- conversion of Ru(cyclo[CCHCHCHCHCH])* to Ru* and cyclo[CCHCHCHCHCH]* on RuAl(110) with both Al and Ru in the terminating layer: rev-vdW-DF2 (remark: the saddle has no imaginary mode on a rigid slab) Ru-C bond length in the transition state (breaking bond) 2.70 angstrom, transition-state net Bader charge of the adsorbate -1.75 e, zero-point energy correction to the forward activation energy -0.09 eV
- reaction Ru(CH3)Cp(CO)2* → RuCp(CO)2* + CH3* on Ru(0001) precovered with 7.5 NH per nm², supercell area of 1.59 nm²: rev-vdW-DF2 (remark: the layer has a lower arrangement that the search missed) Ru-C bond length in the transition state (breaking bond) 2.56 angstrom, ν_imag of the transition state (magnitude, slab frozen) 256 cm⁻¹, transition-state net Bader charge of the adsorbate -0.99 e, zero-point energy correction to the forward activation energy -0.05 eV